Calculated properties

1. intermetallic Sr3Au2Sn2Pb2 (#8): r2SCAN meta-GGA density of states within about 0.4 eV of the Fermi energy 0.370 states/eV per atom, isotropic shear modulus μ (Hill approximation) 20.92 GPa, isotropic Young's modulus in the Voigt–Reuss–Hill (VRH) scheme 54.29 GPa, maximum zone-centre vibrational frequency of the computational cell 159.2 cm⁻¹, mixing energy relative to Sr3Au2Sn4 and Sr3Au2Pb4 in the C2/m structure 0.767 meV atom⁻¹, Poisson's ratio (Voigt–Reuss–Hill average) 0.297
2. ordered Ta0.625Nb0.375C (#123): r2SCAN+SOC density of states within about 0.4 eV of the Fermi energy 0.322 states/eV per atom
3. tantalum silicide (Ta5Si3) (#69): HSE06 hybrid DFT density of states within about 0.4 eV of the Fermi energy 0.286 states/eV per atom
4. intermetallic W2Mo4RuIr (#47): optB88-vdW density of states within about 0.4 eV of the Fermi energy 1.083 states/eV per atom
5. strontium tantalum oxide (Sr3Ta2O7) (#139): HSEsol density of states within about 0.4 eV of the Fermi energy 0.187 states/eV per atom
6. γ-Nb4N3 (#139), Zn_Nb defect (5-fold site), on 1 of 20 sublattice sites: GGA-PBEsol density of states within about 0.4 eV of the Fermi energy 0.403 states/eV per atom
7. S3 Ta1 Te1 W1 (#1), W_Ta⁰ defect (6-fold site), 24-atom supercell: MVS density of states within about 0.4 eV of the Fermi energy 0.339 states/eV per atom
8. TaAu4 (C2/m): GGA-PBEsol density of states within about 0.4 eV of the Fermi energy 0.655 states/eV per atom
9. HfTi2Al4 (I4/mmm): HISS+SOC density of states within about 0.4 eV of the Fermi energy 0.448 states/eV per atom
10. C3 N4 Ti8 (#12), v_N⁰ defect (site 2 of 3), 30-atom supercell: HSE06 hybrid DFT density of states within about 0.4 eV of the Fermi energy 0.373 states/eV per atom
11. barium palladium zinc antimonide (BaPdZnSb2) (#67): WC density of states within about 0.4 eV of the Fermi energy 0.290 states/eV per atom
12. intermetallic FeCo2Pt (#123), Pd_Co defect, on 1 of 16 sublattice sites: GGA-PBEsol density of states within about 0.4 eV of the Fermi energy 1.031 states/eV per atom, spin polarization near E_F -37.22 %, net spin magnetisation per cell 49.72 μ_B, largest atomic spin magnetic moment 2.824 μ_B